In the lab, SiO2 (P41212) shows a formation enthalpy of -909.5 kJ/mol (α-cristobalite, 298 K). When α-cristobalite SiO2 (P4_12_12) is calculated with PW91 (remark: doubtful: it includes the strain energy of another functional's geometry), the formation energy is -2.88 eV/atom. We ran DFT (PBEsol) on a (100) slab of Hf2Pd (approximately 8 Å thick) and found that its lattice constant a is 3.259 Å, its lattice constant b is 10.63 Å, its mean distance to the nearest neighbour is 2.777 Å and its height between the outermost atoms is 6.304 Å. We ran rSCAN on Cu6SnSi (Pmm2) and found that its computed band gap is 0.00 eV. When the (110) surface of MgV2O6 (C2/m) (13.0 Å film) is calculated with DFT (PBE), the ionization energy is 7.46 eV.